First-principles data

According to HSE06, Ba2CuO3 (Immm) (-1.5% biaxial strain in the (001) plane) has a density of states within about 0.2 eV of the Fermi level of 0.089 states/eV per atom, an energy relative to the unstrained cell of 3.655 meV/atom and a mean in-plane stress, positive in tension of -2.331 GPa.
At the optB86b-vdW+SOC level, BaMn2NAs (I4mm) shows a density of states within about 0.2 eV of the Fermi level of 0.545 states/eV per atom, a largest spin moment on one atom of 1.370 μB and a largest orbital moment on one atom, in size of 0.021 μB.
At the PBEsol level, Ca2MgGa3 (R-3m) (on the lattice of Ca2MgAl3) shows a density of states within about 0.2 eV of the Fermi level of 0.493 states/eV per atom, a Drude plasma energy (mean over directions) of 6.209 eV, a Drude plasma energy (in the basal plane) of 6.811 eV, a Drude plasma energy (along c) of 4.781 eV, a resistivity times mean free path, ρλ (mean over directions) of 11.21 10⁻¹⁶ Ω m² and a resistivity times mean free path, ρλ (in the basal plane) of 9.980 10⁻¹⁶ Ω m².
At the PBEsol level, AgAu5Ga2 (I4/mmm) (remark: doubtful) shows a density of states within about 0.2 eV of the Fermi level of 0.265 states/eV per atom.